Simulation summary

We ran r²SCAN on PdSe2Zr6(10-10) (P-62m, No. 189) (12.9 Å thick) and found that its E_surf is 1.27 J/m^2.